monoclinic HfO₂ [P2₁/c], In on the Hf site next to Sn on the Hf site, charge 0, spin 1/2, about C1 symmetry, nucleus: O with 2 Hf at 2.01 to 2.04 Å and 1 In at 2.20 Å, 2.8 Å from the atom with the most spin by DFT-HSE06 (remark: a lower, rearranged state exists) -> smallest-magnitude principal value of the ¹⁷O hyperfine tensor 1.61 MHz, ¹⁷O A-tensor eigenvalue of intermediate magnitude 1.66 MHz, largest-magnitude principal value of the ¹⁷O hyperfine tensor -11.5 MHz, A_iso^core(¹⁷O) 3.40 MHz
α-Al₂O₃ [R3̄c], Ag on the Al site, charge -1, spin 1/2, about C1 symmetry, nucleus: O with 3 Al at 1.81 to 1.95 Å and 1 Ag at 2.02 Å, 2.02 Å from the atom with the most spin by DFT-HSE06 -> smallest-magnitude principal value of the ¹⁷O hyperfine tensor -29.0 MHz, ¹⁷O A-tensor eigenvalue of intermediate magnitude -29.1 MHz, largest-magnitude principal value of the ¹⁷O hyperfine tensor -108 MHz, A_iso^core(¹⁷O) 21.4 MHz